the oxidative addition of the H3Si–PH2 bond to SiHF was studied in ωB97M-V (PySCF, def2-TZVPD), where its binding energy of the complex equals 48.87 kJ/mol, its insertion barrier equals 19.35 kJ/mol and its reaction energy equals -178.64 kJ/mol. Within ωB97M-V (Psi4, def2-TZVPD), the reaction in which AlF inserts into the bond between H3Si and fluorine is found to have a binding energy of the complex of 14.31 kJ/mol and a reaction energy of -98.59 kJ/mol. the insertion of B(CH3) into ClH2Si-Cl was studied in OrbMol (a learned potential, on PBE0 structures), where its binding energy of the complex equals 4.75 kJ/mol and its reaction energy equals -288.39 kJ/mol. Within OrbMol (a learned potential, on PBE0 structures), the oxidative addition of the H3Si–NH2 bond to SnH(SiH3) is found to have a binding energy of the complex of 77.52 kJ/mol, an insertion barrier of 51.99 kJ/mol and a reaction energy of -37.70 kJ/mol. the oxidative addition of the H3Si–OH bond to Al(SiH3) was studied in ωB97M-V (PySCF), where its binding energy of the complex equals 49.02 kJ/mol, its insertion barrier equals 2.73 kJ/mol and its reaction energy equals -164.13 kJ/mol. Within CCSD(T) at the basis limit, the insertion of SiHCl into HOH2Si-NH2 is found to have a binding energy of the complex of 90.64 kJ/mol, an insertion barrier of -27.15 kJ/mol and a reaction energy of -172.15 kJ/mol. the oxidative addition of the H3Si–OCH3 bond to Al(NH2) was studied in OrbMol (a learned potential, on PBE0 structures), where its binding energy of the complex equals 11.15 kJ/mol, its insertion barrier equals 36.63 kJ/mol and its reaction energy equals -130.66 kJ/mol. Within OrbMol (a learned potential, on PBE0 structures), the oxidative addition of the H3Ge–NH2 bond to SiF(OH) is found to have a binding energy of the complex of 53.52 kJ/mol, an insertion barrier of 10.57 kJ/mol and a reaction energy of -195.39 kJ/mol.